Computed values

[r2SCAN+U] Sr2MnHfO6 [I4/m]: electron density of states mass = 2.1 m_e, effective density of conduction states at 300 K = 7.4e+19 per cm³, distance to the next conduction band of its spin = 0.03 eV, hole mass = 1.9 m_e, hole density of states mass = 5.6 m_e, effective density of valence states at 300 K = 3.3e+20 per cm³
[r2SCAN+rVV10] potassium scandium uranium selenide (K3Sc3USe8) [R-3m, no. 166]: electron density of states mass = 2.9 m_e, effective density of conduction states at 300 K = 1.2e+20 per cm³, distance to the next conduction band of its spin = 0.26 eV, distance to the conduction bottom of the other spin = 0.57 eV, hole mass = 1.1 m_e, hole density of states mass = 1.1 m_e
[r2SCAN] cubic potassium calcium fluoride: electron density of states mass = 0.57 m_e, effective density of conduction states at 300 K = 1.1e+19 per cm³, distance to the next conduction band = 2.65 eV, hole mass = 5.0 m_e, hole density of states mass = 17 m_e, effective density of valence states at 300 K = 1.8e+21 per cm³
[r2SCAN+rVV10] CdI2-type MgI2 [P-3m1]: electron density of states mass = 1.9 m_e, effective density of conduction states at 300 K = 6.8e+19 per cm³, distance to the next conduction band = 1.33 eV, hole mass = 1.2 m_e, hole density of states mass = 2.0 m_e, effective density of valence states at 300 K = 7.1e+19 per cm³
[r2SCAN+rVV10] CsKVS3 [C2/m]: electron density of states mass = 3.0 m_e, effective density of conduction states at 300 K = 1.3e+20 per cm³, distance to the next conduction band = 0.40 eV, hole mass = 4.5 m_e, hole density of states mass = 9.0 m_e, effective density of valence states at 300 K = 6.8e+20 per cm³
[r2SCAN] RuAg3Br2F6 [C2/m, no. 12]: electron density of states mass = 17 m_e, effective density of conduction states at 300 K = 1.8e+21 per cm³, distance to the next conduction band of its spin = 0.00 eV, hole mass = 1.2 m_e, hole density of states mass = 1.2 m_e, effective density of valence states at 300 K = 3.4e+19 per cm³
[r2SCAN+rVV10] cesium radium bromide (Cs6RaBr8) [R-3, no. 148]: electron density of states mass = 0.39 m_e, effective density of conduction states at 300 K = 6.1e+18 per cm³, distance to the next conduction band = 0.93 eV, hole mass = 13 m_e, hole density of states mass = 15 m_e, effective density of valence states at 300 K = 1.5e+21 per cm³
[r2SCAN] potassium indium titanium oxide (KInTi2O6) [C2/c, no. 15]: electron density of states mass = 6.8 m_e, effective density of conduction states at 300 K = 4.4e+20 per cm³, distance to the next conduction band = 0.04 eV, hole mass = 6.8 m_e, hole density of states mass = 10 m_e, effective density of valence states at 300 K = 8.1e+20 per cm³
[r2SCAN+U] K3Ca2WO6 [C2/m]: electron density of states mass = 3.5 m_e, effective density of conduction states at 300 K = 1.7e+20 per cm³, distance to the next conduction band of its spin = 0.14 eV, hole density of states mass = 24 m_e, effective density of valence states at 300 K = 2.9e+21 per cm³, distance to the next valence band of its spin = 2.22 eV
[r2SCAN+rVV10] C11H13NO [P21]: electron density of states mass = 2.8 m_e, effective density of conduction states at 300 K = 1.2e+20 per cm³, distance to the next conduction band = 0.08 eV, hole mass = 8.8 m_e, hole density of states mass = 10 m_e, effective density of valence states at 300 K = 8.1e+20 per cm³
[r2SCAN+rVV10] AgTeS2O8 [C2/m, no. 12]: electron density of states mass = 7.8 m_e, effective density of conduction states at 300 K = 5.5e+20 per cm³, distance to the next conduction band of its spin = 1.35 eV, hole mass = 3.1 m_e, hole density of states mass = 4.9 m_e, effective density of valence states at 300 K = 2.7e+20 per cm³
[r2SCAN+rVV10] C6H16Cl2N2Pd [Cc, no. 9]: electron density of states mass = 8.2 m_e, effective density of conduction states at 300 K = 5.9e+20 per cm³, distance to the next conduction band = 0.00 eV, hole mass = 12 m_e, hole density of states mass = 9.6 m_e, effective density of valence states at 300 K = 7.5e+20 per cm³
[r2SCAN] sodium zinc phosphate (NaZnPO4) [I-4, no. 82]: electron density of states mass = 0.51 m_e, effective density of conduction states at 300 K = 9e+18 per cm³, distance to the next conduction band = 4.22 eV, hole mass = 6.7 m_e, hole density of states mass = 21 m_e, effective density of valence states at 300 K = 2.5e+21 per cm³
[r2SCAN+rVV10] MnFeTe2 [P-4m2]: electron density of states mass = 5.4 m_e, effective density of conduction states at 300 K = 3.1e+20 per cm³, distance to the next conduction band of its spin = 0.01 eV, hole mass = 3.0 m_e, hole density of states mass = 6.9 m_e, effective density of valence states at 300 K = 4.5e+20 per cm³
[r2SCAN] Dy3NSe3 [Pnma, no. 62]: electron density of states mass = 0.67 m_e, effective density of conduction states at 300 K = 1.4e+19 per cm³, distance to the next conduction band = 0.19 eV, hole mass = 0.94 m_e, hole density of states mass = 2.2 m_e, effective density of valence states at 300 K = 8.4e+19 per cm³
[r2SCAN] iron zirconium sulfide (FeZr2S4) [Cm, no. 8]: electron density of states mass = 2.7 m_e, effective density of conduction states at 300 K = 1.1e+20 per cm³, distance to the next conduction band of its spin = 0.03 eV, hole mass = 1.1 m_e, hole density of states mass = 1.7 m_e, effective density of valence states at 300 K = 5.4e+19 per cm³
[r2SCAN+U+rVV10] Ti4K4OI12 [Cm, no. 8]: electron density of states mass = 7.5 m_e, effective density of conduction states at 300 K = 5.2e+20 per cm³, distance to the next conduction band of its spin = 0.03 eV, hole mass = 6.6 m_e, hole density of states mass = 4.3 m_e, effective density of valence states at 300 K = 2.2e+20 per cm³
[r2SCAN] rubidium sodium technetium fluoride (RbNaTcF6) [P-31c, no. 163]: electron density of states mass = 27 m_e, effective density of conduction states at 300 K = 3.5e+21 per cm³, distance to the next conduction band of its spin = 0.00 eV, distance to the conduction bottom of the other spin = 1.38 eV, hole density of states mass = 27 m_e, effective density of valence states at 300 K = 3.5e+21 per cm³
[r2SCAN+rVV10] C3H6K2N10O4 [P-1, no. 2]: electron density of states mass = 22 m_e, effective density of conduction states at 300 K = 2.6e+21 per cm³, distance to the next conduction band = 0.09 eV, hole mass = 9.6 m_e, hole density of states mass = 8.8 m_e, effective density of valence states at 300 K = 6.5e+20 per cm³
[r2SCAN] strontium lanthanum tantalum nitride (SrLa2Ta2N6) [I4/mmm, no. 139]: electron density of states mass = 0.70 m_e, effective density of conduction states at 300 K = 1.5e+19 per cm³, distance to the next conduction band = 0.05 eV, hole mass = 0.88 m_e, hole density of states mass = 1.8 m_e, effective density of valence states at 300 K = 6.2e+19 per cm³
[r2SCAN] Sr3Ga3Ge2NbO14 [P321, no. 150]: electron density of states mass = 1.0 m_e, effective density of conduction states at 300 K = 2.5e+19 per cm³, distance to the next conduction band = 0.51 eV, hole mass = 5.1 m_e, hole density of states mass = 9.7 m_e, effective density of valence states at 300 K = 7.6e+20 per cm³
[r2SCAN+rVV10] TiK2At6 [Fm-3m, no. 225]: electron density of states mass = 6.1 m_e, effective density of conduction states at 300 K = 3.8e+20 per cm³, distance to the next conduction band = 0.00 eV, hole mass = 0.83 m_e, hole density of states mass = 3.4 m_e, effective density of valence states at 300 K = 1.6e+20 per cm³
[r2SCAN+rVV10] NbSeI3 [C2/c, no. 15]: electron density of states mass = 5.0 m_e, effective density of conduction states at 300 K = 2.8e+20 per cm³, distance to the next conduction band = 0.01 eV, hole mass = 2.6 m_e, hole density of states mass = 3.2 m_e, effective density of valence states at 300 K = 1.4e+20 per cm³
[r2SCAN] AuLa3GeS7 [P6_3, no. 173]: electron density of states mass = 1.7 m_e, effective density of conduction states at 300 K = 5.8e+19 per cm³, distance to the next conduction band = 0.28 eV, hole mass = 1.1 m_e, hole density of states mass = 4.5 m_e, effective density of valence states at 300 K = 2.4e+20 per cm³